CoAlOsO6 (P-31c), 189Os Mössbauer spectrum
functional: DFT (r2SCAN)
quadrupole coupling (Os): 10.15 mm/s
field gradient Vzz (Os): 14.3 ×10²¹ V/m²
field gradient's asymmetry (Os): 0.00

Fe$_{3}$At$_{8}$ (C2/m)
functional: DFT (r2SCAN)
Neel temperature: 185 K
mean field temperature: 315 K
Curie Weiss temperature: -162 K
magnon bandwidth: 55 meV
fastest magnon speed: 20 km/s
slowest magnon speed: 7.4 km/s